r2SCAN+rVV10 run on a 6-atom Cu cluster on bare monoclinic ZrO2(-111), lowest flat-lying form finished: closest Cu···Cu contact within the cluster = 2.24 Å, minimum distance to surface O atoms = 1.92 Å, total Bader charge of the cluster = 0.32 e, ms of the cluster (Hirshfeld, net) = 0.0 Bohr magnetons, cluster/support interaction energy with the isolated cluster kept at its adsorbed geometry (positive for attraction) = 5.53 eV
r2SCAN+rVV10 run on 5-atom Cu cluster on the Cu(100) surface, most stable flat-lying geometry finished: closest Cu···Cu contact within the cluster = 2.46 Å, minimum distance to surface Cu atoms = 2.37 Å, total Bader charge of the cluster = -0.10 e, ms of the cluster (Hirshfeld, net) = 0.0 Bohr magnetons, cluster/support interaction energy with the isolated cluster kept at its adsorbed geometry (positive for attraction) = 11.07 eV
DFT-PBEsol run on Cu6 cluster on Ti(0001), energetically preferred 3D or upright adsorption geometry (remark: the program warned about an electronic state; the slab's magnetism may be an artefact) finished: closest Cu···Cu contact within the cluster = 2.41 Å, minimum distance to surface Ti atoms = 2.38 Å, ms of the cluster (Hirshfeld, net) = 0.0 Bohr magnetons, cluster/support interaction energy with the isolated cluster kept at its adsorbed geometry (positive for attraction) = 11.86 eV
r2SCAN+rVV10 run on a 4-atom Cu cluster on bare rutile TiO2(110), lowest heaped or upright form (remark: depends on the slab's thickness) finished: closest Cu···Cu contact within the cluster = 2.32 Å, minimum distance to surface O atoms = 1.92 Å, total Bader charge of the cluster = 1.45 e, ms of the cluster (Hirshfeld, net) = 0.0 Bohr magnetons, cluster/support interaction energy with the isolated cluster kept at its adsorbed geometry (positive for attraction) = 4.37 eV
r2SCAN+rVV10 run on 6-atom Cu cluster on CH3-terminated Si(111), with one CH3 per top-layer Si atom, most stable flat-lying geometry finished: closest Cu···Cu contact within the cluster = 2.31 Å, minimum distance to surface H atoms = 2.02 Å, total Bader charge of the cluster = 0.07 e, ms of the cluster (Hirshfeld, net) = 0.0 Bohr magnetons, cluster/support interaction energy with the isolated cluster kept at its adsorbed geometry (positive for attraction) = 1.04 eV
r2SCAN+rVV10 run on adsorbed Cu4 cluster on an α-cristobalite SiO2(101) slab with areal densities of 2.4 nm⁻² for OSi(CH3)3 and 2.4 nm⁻² for OH, most stable flat-lying geometry (remark: may include a change of the surface itself; an atom lies within the surface; the flat form isn't level) finished: closest Cu···Cu contact within the cluster = 2.24 Å, minimum distance to surface H atoms = 1.91 Å, total Bader charge of the cluster = 0.15 e, ms of the cluster (Hirshfeld, net) = 0.0 Bohr magnetons, cluster/support interaction energy with the isolated cluster kept at its adsorbed geometry (positive for attraction) = 1.80 eV
r2SCAN+rVV10 run on Cu_5 cluster on the bare CoSi2(111) surface, Si-Co-Si trilayer termination, energetically preferred 3D or upright adsorption geometry finished: closest Cu···Cu contact within the cluster = 2.36 Å, minimum distance to surface Si atoms = 2.36 Å, total Bader charge of the cluster = 0.13 e, ms of the cluster (Hirshfeld, net) = 0.0 Bohr magnetons, cluster/support interaction energy with the isolated cluster kept at its adsorbed geometry (positive for attraction) = 11.67 eV
r2SCAN+rVV10 run on 3-atom copper cluster supported on monolayer PtSe2 in the 1T phase, most stable flat-lying geometry finished: closest Cu···Cu contact within the cluster = 2.31 Å, minimum distance to surface Se atoms = 2.37 Å, total Bader charge of the cluster = 0.62 e, ms of the cluster (Hirshfeld, net) = 0.0 Bohr magnetons, cluster/support interaction energy with the isolated cluster kept at its adsorbed geometry (positive for attraction) = 3.23 eV
r2SCAN+rVV10 run on 2-atom copper cluster supported on monolayer HfS2 in the 1T phase, energetically preferred 3D or upright adsorption geometry finished: closest Cu···Cu contact within the cluster = 2.27 Å, minimum distance to surface S atoms = 2.25 Å, total Bader charge of the cluster = 0.33 e, ms of the cluster (Hirshfeld, net) = 0.0 Bohr magnetons, cluster/support interaction energy with the isolated cluster kept at its adsorbed geometry (positive for attraction) = 1.94 eV
r2SCAN+rVV10 run on 2-atom Cu cluster on bare bixbyite In2O3(111), most stable flat-lying geometry finished: closest Cu···Cu contact within the cluster = 2.30 Å, minimum distance to surface O atoms = 1.92 Å, total Bader charge of the cluster = 0.29 e, ms of the cluster (Hirshfeld, net) = 0.0 Bohr magnetons, cluster/support interaction energy with the isolated cluster kept at its adsorbed geometry (positive for attraction) = 3.25 eV
r2SCAN+rVV10 run on a 5-atom Cu cluster on TiN(111), with a full layer of O in the places of the next N, lowest heaped or upright form (remark: an idealized termination) finished: closest Cu···Cu contact within the cluster = 2.32 Å, minimum distance to surface O atoms = 1.89 Å, total Bader charge of the cluster = 1.37 e, ms of the cluster (Hirshfeld, net) = 0.6 Bohr magnetons, cluster/support interaction energy with the isolated cluster kept at its adsorbed geometry (positive for attraction) = 4.36 eV
r2SCAN+rVV10 run on Cu5 cluster on Mo(110), most stable flat-lying geometry finished: closest Cu···Cu contact within the cluster = 2.50 Å, minimum distance to surface Mo atoms = 2.44 Å, total Bader charge of the cluster = -1.14 e, ms of the cluster (Hirshfeld, net) = 0.0 Bohr magnetons, cluster/support interaction energy with the isolated cluster kept at its adsorbed geometry (positive for attraction) = 12.11 eV
r2SCAN+rVV10 run on 4-atom copper cluster supported on hydroxylated α-Al2O3(0001) bearing 15.3 bridging OH per square nanometre, energetically preferred 3D or upright adsorption geometry finished: closest Cu···Cu contact within the cluster = 2.23 Å, minimum distance to surface O atoms = 1.93 Å, total Bader charge of the cluster = 0.00 e, ms of the cluster (Hirshfeld, net) = 0.0 Bohr magnetons, cluster/support interaction energy with the isolated cluster kept at its adsorbed geometry (positive for attraction) = 2.76 eV
RPBE run on Cu3 cluster on Co(0001), most stable flat-lying geometry finished: closest Cu···Cu contact within the cluster = 2.54 Å, minimum distance to surface Co atoms = 2.47 Å, total Bader charge of the cluster = -0.03 e, ms of the cluster (Hirshfeld, net) = 0.3 Bohr magnetons, cluster/support interaction energy with the isolated cluster kept at its adsorbed geometry (positive for attraction) = 5.05 eV
r2SCAN+rVV10 run on ZrN(100)-supported Cu_5 cluster (bare support), most stable flat-lying geometry (remark: the flat form isn't level) finished: closest Cu···Cu contact within the cluster = 2.33 Å, minimum distance to surface N atoms = 1.93 Å, total Bader charge of the cluster = -1.08 e, ms of the cluster (Hirshfeld, net) = 0.0 Bohr magnetons, cluster/support interaction energy with the isolated cluster kept at its adsorbed geometry (positive for attraction) = 7.14 eV
r2SCAN+rVV10 run on TiC(100)-supported Cu_5 cluster (bare support), most stable flat-lying geometry finished: closest Cu···Cu contact within the cluster = 2.35 Å, minimum distance to surface C atoms = 1.90 Å, total Bader charge of the cluster = 0.24 e, ms of the cluster (Hirshfeld, net) = 0.3 Bohr magnetons, cluster/support interaction energy with the isolated cluster kept at its adsorbed geometry (positive for attraction) = 8.65 eV